First-principles data

At the rev-vdW-DF2 level, the band of the antisymmetric Si-O stretch of O bonded to two Si (one mode per cell) at the reacting site after the step O-H* + SiMe3(NC4H8) → O-SiMe2(NC4H8)* + CH4 on α-cristobalite SiO2(101) with 4.9 single silanols per nm² (1.6 nm² cell) (remark: not checked against measurements; the product may have lower forms) shows an IR intensity per cell with the field normal to the surface of 260 km/mol. At the PBEsol on HSE06 geometries level, a La–Sn defect pair (LaHf–SnHf) in monoclinic hafnia [P21/c] (charge 0, spin 1/2, about C1 symmetry, nucleus: Hf with 7 O at 2.02 to 2.30 Å, 2.16 Å from the atom with the most spin) (remark: the isotropic part lacks core polarization) shows a ¹⁷⁷Hf Fermi contact hyperfine interaction of -9.20 MHz and an axial part (A∥ − A_iso)/2 of the ¹⁷⁷Hf hyperfine tensor of 1.16 MHz.